Computed values

compound	symmetry	system	method	result
CaLa3Ti4O12	Pm, no. 6	F at the O position (site 7 of 8), 1 in every 24 substituted	r2SCAN meta-GGA	lattice parameter a 5.529 Å; b 7.860 Å; c-axis length 5.575 Å; mean dopant-site bond length (CN = 2) 2.114 Å; relative change in mean atomic volume 0.730 %
(100)-oriented CaAuBi2 surface	I4/mmm, no. 139	4.7 Å thick	HSE06 hybrid DFT	calculated bandgap 0.0 eV
ZrSn2S2Se4	C2/m, no. 12	-	HISS	calculated bandgap 1.2 eV
(100)-oriented PdPtGe surface	I-4m2, no. 119	9.9 Å thick	rVV10	DOS near E_F (about ±0.2 eV) 0.447 states/eV per atom